According to B3LYP-D4/C-PCM, the first transition state in the aqueous cleavage of the Ge-O bond of Ge(OH)3-OSiH3 (a cluster model of SiGe's oxide) by OH⁻ (4 further explicit waters, etchant at 1 mol/L, associative path; at this point: Ge-O forms) has a Ge-O bond distance (bond to the leaving group) of 1.815 angstrom, an imag. freq. (abs. value) of 76 cm⁻¹, a Ge-O distance (forming bond) of 2.361 angstrom and an angle of the bond being formed to the leaving-group bond of 174 °.

At the B3LYP-D4/C-PCM level, the intermediate in the aqueous cleavage of the Ge-O bond of Ge(OH)3-OGe(OH)3 (a cluster model of GeO2) by OH⁻ (1 further explicit water, etchant at 1 mol/L, associative path; at this point: adduct) shows a Ge-O bond distance (bond to the leaving group) of 1.899 angstrom.